Simulation summary

short-circuited MoSi₂/o-HfO₂/MoSi₂ heterostructure (polar Pca2_1 phase, Si-terminated electrodes, all layers (001)-oriented), 8 cation planes thick, tetragonal MoSi2 strained to fit the film, abrupt single-domain model, polarization counted from cubic fluorite, polarized from bottom to top, with one O moved from the film's outermost layer into the electrode at the bottom interface, one per 52 Å², neutral cell
functional: PBEsol with a finer k-mesh on r²SCAN+rVV10 geometries
remark: the same calculation in r2SCAN+rVV10 missed its lab check
ΔE for O transfer (film → electrode): 3.53 eV

polar Pca2_1 Hf₀.₅Zr₀.₅O₂(001) slab between the Ta faces of two TaC(111) electrodes shorted together, 8 cation planes thick, ordered alloy, rock-salt TaC strained to fit the film, abrupt single-domain model, polarization counted from cubic fluorite, polarized from bottom to top, with one O moved from the film's outermost layer into the electrode at the top interface, one per 79 Å², neutral cell
functional: RPBE on r²SCAN+rVV10 geometries
remark: the same calculation in r2SCAN+rVV10 missed its lab check; an electrode reconstructed; the defect may be spread over several sites
ΔE for O transfer (film → electrode): 2.62 eV

short-circuited Ti(0001)/Pca2_1-Hf₀.₅Zr₀.₅O₂(001)/Ti(0001) heterostructure, 8 cation planes thick, ordered alloy, hcp Ti strained to fit the film, abrupt single-domain model, polarization counted from cubic fluorite, polarized from bottom to top, with one O moved from the film's outermost layer into the electrode at the top interface, one per 79 Å², neutral cell
functional: PBEsol with a finer k-mesh on r²SCAN+rVV10 geometries
remark: the same calculation in r2SCAN+rVV10 missed its lab check; the film became distorted at an interface
ΔE for O transfer (film → electrode): -0.76 eV

short-circuited W(110)/Pca2_1-HfO₂(001)/W(110) heterostructure, 8 cation planes thick, bcc W strained to fit the film, abrupt single-domain model, polarization counted from cubic fluorite, polarized from bottom to top, with one O moved from the film's outermost layer into the electrode at the bottom interface, one per 79 Å², neutral cell
functional: r²SCAN+rVV10
remark: this method missed its lab check
ΔE for O transfer (film → electrode): 3.50 eV

polar Pca2_1 HfO₂(001) slab between the O faces of two IrO₂(100) electrodes shorted together, 8 cation planes thick, rutile IrO2 strained to fit the film, abrupt single-domain model, polarization counted from cubic fluorite, polarized from bottom to top, with one O moved from the film's outermost layer into the electrode at the bottom interface, one per 79 Å², neutral cell
functional: PBEsol on r²SCAN+rVV10 geometries
remark: the same calculation in r2SCAN+rVV10 missed its lab check; the electrode is strained by up to 5.1%; includes a slide or shear of the stack; the film became distorted at an interface
ΔE for O transfer (film → electrode): 4.46 eV

short-circuited W(110)/Pca2_1-ZrO₂(001)/W(110) heterostructure, 8 cation planes thick, bcc W strained to fit the film, abrupt single-domain model, polarization counted from cubic fluorite, polarized from bottom to top, with one O moved from the film's outermost layer into the electrode at the top interface, one per 80 Å², neutral cell
functional: PBEsol on r²SCAN+rVV10 geometries
remark: the same calculation in r2SCAN+rVV10 missed its lab check
ΔE for O transfer (film → electrode): 2.87 eV

polar Pca2_1 HfO₂(001) slab between the O faces of two RuO₂(100) electrodes shorted together, 8 cation planes thick, rutile RuO2 strained to fit the film, abrupt single-domain model, polarization counted from cubic fluorite, polarized from bottom to top, with one O moved from the film's outermost layer into the electrode at the top interface, one per 79 Å², neutral cell
functional: r²SCAN+rVV10
remark: this method missed its lab check; an electrode reconstructed; an energy is sensitive to spin
ΔE for O transfer (film → electrode): 5.56 eV

polar Pca2_1 ZrO₂(001) slab between the Ti faces of two TiN(111) electrodes shorted together, 8 cation planes thick, rock-salt TiN strained to fit the film, abrupt single-domain model, polarization counted from cubic fluorite, polarized from bottom to top, with one O moved from the film's outermost layer into the electrode at the bottom interface, one per 80 Å², neutral cell
functional: spin-polarized r²SCAN+rVV10 on geometries relaxed without spin
remark: the same calculation in r2SCAN+rVV10 missed its lab check; an electrode reconstructed; the defect may be spread over several sites
ΔE for O transfer (film → electrode): 0.60 eV